{"formula": "rubidium hexabromostannate (Rb2SnBr6)", "sg": "I4/m, tetragonal", "xc": "r²SCAN+rVV10", "density-of-states mass of conduction electrons [m_0]": 0.36, "conduction band effective density of states Nc at room temperature [per cm³]": 5.4e+18, "gap to the next-higher conduction band [eV]": 3.70, "mh [m_0]": 1.6, "density-of-states mass md* for holes [m_0]": 5.9, "hole effective density of states (Nv) at room temperature [per cm³]": 3.6e+20}
{"formula": "ZrAg3CsSe4", "sg": "P-43m, cubic", "xc": "r²SCAN+rVV10", "density-of-states mass of conduction electrons [m_0]": 0.30, "conduction band effective density of states Nc at room temperature [per cm³]": 4.1e+18, "gap to the next-higher conduction band [eV]": 1.30, "mh [m_0]": 0.92, "density-of-states mass md* for holes [m_0]": 2.3, "hole effective density of states (Nv) at room temperature [per cm³]": 8.7e+19}